DFT-LDA run on MgZnTe2(11-20) surface (#156), 8.8 Å thick layer finished: conduction band minimum below the vacuum level = 3.69 eV
DFT (PBEsol) run on BaClBr(100) surface (#129), 4.9 Å thick layer finished: conduction band minimum below the vacuum level = 2.58 eV
DFT (PBE) run on 4H-SiC (P63mc), (10-10) surface, 8.0 Å film, hydrogen-capped finished: conduction band minimum below the vacuum level = 2.27 eV
HSEsol run on BiSbTe3 (#160), sheet, 1 monolayer (remark: doubtful) finished: conduction band minimum below the vacuum level = 4.44 eV
DFT (PBEsol) run on GaAlO3 (R3c), (11-20) surface, 4.9 Å film finished: conduction band minimum below the vacuum level = 4.78 eV
DFT (PBE) run on Zn2PCl, sheet (remark: doubtful) finished: conduction band minimum below the vacuum level = 3.91 eV
DFT (PBE) run on cubic Mg2Ge(111) surface, 11.1 Å thick layer finished: conduction band minimum below the vacuum level = 2.79 eV
HSE06@PBE run on LiAlO2(001) surface (#92), 9.4 Å thick layer finished: conduction band minimum below the vacuum level = 2.18 eV